{"compound": "LiScGeO4", "space_group": "Pnma", "system": "holes", "method": "r²SCAN with spin–orbit coupling", "Seebeck coefficient (1e+18 cm⁻³ doping, 900 K) [μV/K]": 817, "Seebeck coefficient (1e+19 cm⁻³ doping, 900 K) [μV/K]": 619, "Seebeck coefficient (1e+20 cm⁻³ doping, 900 K) [μV/K]": 420, "Seebeck coefficient (1e+21 cm⁻³ doping, 900 K) [μV/K]": 224}
{"compound": "TeOF2", "space_group": "P21, #4", "system": "holes in the valence band", "method": "HSE06 with spin–orbit coupling", "Seebeck coefficient (1e+18 cm⁻³ doping, 900 K) [μV/K]": 762, "Seebeck coefficient (1e+19 cm⁻³ doping, 900 K) [μV/K]": 564, "Seebeck coefficient (1e+20 cm⁻³ doping, 900 K) [μV/K]": 366, "Seebeck coefficient (1e+21 cm⁻³ doping, 900 K) [μV/K]": 174}